DFT results

Zr2GaN (P63/mmc, hexagonal), neutral Ga interstitial, 32-atom cell; HSE06; electronic density of states near the Fermi level (within about 0.4 eV): 0.302 states/eV per atom
Ba2Mg3In4Al (P-4m2, tetragonal), Cd replacing In (site 3 of 3), 1 in 16; LDA (remark: doubtful: it includes the strain energy of another functional's geometry); substitution energy: 0.35 eV
ZrNi8Zn3 (P3m1, trigonal), Cd replacing Zn (next to 12 Ni, 1 Zn and 3 Zr), 1 in 9; r2SCAN+SOC; electronic density of states near the Fermi level (within about 0.4 eV): 0.959 states/eV per atom
Pb3SnSe4 (P4/mmm), (110) surface, 15.1 Å film; HSE06; valence band maximum below the vacuum level: 4.33 eV
K2Ag2ZrS4 (C2), neutral S vacancy, 36-atom cell, from the pure elements; HSE06 (remark: doubtful: it includes the strain energy of another functional's geometry); ΔE_f: 2.84 eV
MgLaCuP2 (P3m1); vdW-DF2; average electron effective mass: 0.56 m₀
InNbO4 (P2/c), Mo substituting for In, 1 in 4; PBEsol; computed largest eigenvalue gap in the neighborhood of the Fermi level: 2.215 eV; computed energy of the lowest unoccupied state relative to the highest occupied state: 0.426 eV
Ni3O8 (R-3, rhombohedral); HISS (remark: not the ground state); highest spin moment of any atom: 1.571 μ_B
PdCu5Zn6(010) slab (Cmmm, orthorhombic), 5.7 Å film; PET-MAD-S 1.6 (machine-learned potential); surface energy: 1.46 J/m²
NiSnSb2 (P3m1), (11-20) surface, 8.2 Å film; PBEsol; vacuum work function: 4.22 eV
ordered W0.8Mo0.2 (I4/m, tetragonal), vanadium replacing Mo, 1 in 5; rev-vdW-DF2; electronic density of states near the Fermi level (within about 0.4 eV): 0.504 states/eV per atom
stannite Cu2HgSnSe4 (I-42m), Ru substituting for Cu, 1 in 8; r²SCAN; a-axis lattice constant: 5.903 Å; unit-cell edge length c: 11.44 Å; mean dopant–neighbour distance over the 4 closest atoms: 2.386 Å; relative change in volume per atom: 0.925 %
Fe7Ni3 (C2/m, monoclinic); EAM (force field); isotropic shear modulus μ (Hill approximation): 37.17 GPa; Young's modulus (Voigt–Reuss–Hill average): 101.9 GPa; Voigt-Reuss-Hill Poisson ratio ν_VRH: 0.371; longitudinal wave speed c_L in a polycrystal: 4.707 km s⁻¹; shear sound speed (polycrystalline): 2.133 km s⁻¹; Debye temperature Θ_D from the average sound velocity: 317.0 K; vs measured: Fe0.7Ni0.3 (alloy, fcc, Fm-3m): longitudinal speed of sound = 4.65 km/s (polycrystal, 298 K, austenitic, 30% Ni, ultrasonic), transverse speed of sound = 2.69 km/s (polycrystal, 298 K, austenitic, 30% Ni, ultrasonic)
KHfO3 (C2/c, monoclinic); LDA (remark: doubtful: it includes the strain energy of another functional's geometry); E_form: -2.87 eV per atom
VWGe4(101) slab (P4/mmm, tetragonal), 9.1 Å film; PBEsol; vacuum work function: 4.88 eV
BaScIrO6 (P312, trigonal), neutral Ba interstitial, 27-atom cell; LDA; electronic density of states near the Fermi level (within about 0.4 eV): 0.508 states/eV per atom; spin polarization P close to the Fermi level: 19.97 %; cell spin magnetic moment: 7.125 μ_B; highest spin moment of any atom: 1.129 μ_B
MgGa2Se2Te2 (C2, monoclinic), Li replacing Mg, 1 in 5; PET-OMat-S (machine-learned potential); substitution energy: 0.42 eV
BaMgO2 (P3121, trigonal), neutral O vacancy, 36-atom cell, from the pure elements; WC (remark: doubtful: it includes the strain energy of another functional's geometry); ΔE_f: 6.13 eV
V5Ru2(100) slab (C2/m, monoclinic), 9.3 Å film; HISS; computed bandgap energy: 0.00 eV
ZrRh6Ge4 (P-6m2, hexagonal), Sn replacing Ge (6-fold site), 25% Sn; optB88-vdW; electronic density of states near the Fermi level (within about 0.4 eV): 0.480 states/eV per atom
Mg8La(110) slab (I4/mmm, tetragonal), 6.8 Å film; HSEsol; electronic density of states near the Fermi level (within about 0.2 eV): 0.425 states/eV per atom
Co5Pt4, film, in (110) orientation,, about 11 Å thick ({100} on the underlying cubic axes), with Cu for the outermost Co; HSE06; computed bandgap energy: 0.00 eV
ordered Hf0.5Zr0.5N(11-20) slab (P63/mmc, hexagonal), 4.8 Å film; PBEsol; surface energy: 2.84 J/m²
spinel ZnGa2O4 (Fd-3m), Pb substituting for Ga, 1 in 8; r²SCAN; substitution energy: 4.81 eV